Computed values

aqueous cleavage of the Sn-O bond of Sn(OH)3-OSn(OH)2CH3 (a cluster model of a tin-oxo resist) by HF2⁻, 3 further explicit waters, etchant at 1 mol/L, a second alternative to the lowest path found, a path on which the metal first binds the new group | ωB97M-V/SMD//B3LYP-D4 (remark: this method missed its lab check; the metal has fewer neighbors than in many solids, so may react far more easily than its film; the metal may hold too few waters; ωB97M-V's barriers on metals are below measured ones; forms with a further bridge, which can be much lower, were left out) | overall free-energy barrier ΔG‡ (25 °C, largest climb from the reactants or any earlier minimum) 53.1 kJ mol⁻¹
fluorine substituting for oxygen in amorphous indium gallium zinc oxide (In:Ga:Zn = 1:2:1), original site bonds O–Ga 1.84 Å, O–Zn 1.92 Å, O–In 2.10 Å, EF = E_CBM, chemical potentials from ½F2 and ½O2 | HSE06 (relaxed in HSE06) (remark: a learned potential made the glass; not checked against measurements; one site in one model) | ΔEf (charge +1) -0.46 eV | ΔEf (charge -1) 0.36 eV
NiSi (nickel monosilicide) in Pnma, Cr substituting for Ni | PBEsol + defect scattering theory (remark: not checked against measurements; it's magnetic in only some functionals) | orientationally averaged specific residual resistivity (dilute limit) 27.1 μΩ cm per at.%
gas-phase dissociative electron attachment e⁻ + La(SMe)3 → La(SMe)2 + SMe⁻ | ωB97M-V//ωB97X-D3(BJ) (remark: not checked against measurements) | thermochemical threshold Eth(0 K) 2.11 eV
ZnInGaO4 (indium gallium zinc oxide) in R3m, Be substituting for In, orientationally averaged, ordered supercell, defect charge -1, Be displaced from the lattice site after relaxation, defect density 1e20 cm^-3, excluding scattering by free carriers | r2SCAN + T-matrix and Boltzmann transport (remark: this method missed its lab check on dopants that give free carriers; the real, disordered material conducts heat much less well) | κL (300 K, defect mass perturbation only) 22.9 W m-1 K-1
pristine Mo(110), ordered monolayer of the carboxylic acid C13H23F3O2 (R-COOH → RCOO* + ½ H2, R = 12,12,12-trifluorododecyl), 4.77 molecules/nm², 1 per cell | BEEF-vdW on rev-vdW-DF2 geometries (remark: not checked against measurements; a carboxylate has bent over, and binds through its carbon too) | energy of reaction per attached molecule starting from the unfunctionalised substrate and the gas (negative if downhill) -2.43 eV
elementary step (CH3)3CN* → CH3C(CH3)N* + CH3* over the Si termination of hexagonal MoSi2(10-11) | rev-vdW-DF2 (remark: not checked against measurements) | reaction energy for separately adsorbed reactants and products -0.22 eV
adsorbed layer of (CH3)3CN on Si-terminated Mo5Si3(110), slab cell with a surface area of 1.01 nm² | RPBE//rev-vdW-DF2 (remark: not checked against measurements) | coverage-dependent average formation energy per adsorbate, θ = 1.0 nm⁻², relative to CH4, NH3 and H2 in the gas phase 3.43 eV | coverage-dependent average formation energy per adsorbate, θ = 2.0 nm⁻², relative to CH4, NH3 and H2 in the gas phase 3.47 eV | coverage-dependent average formation energy per adsorbate, θ = 3.0 nm⁻², relative to CH4, NH3 and H2 in the gas phase 3.90 eV | coverage-dependent average formation energy per adsorbate, θ = 4.0 nm⁻², relative to CH4, NH3 and H2 in the gas phase 4.21 eV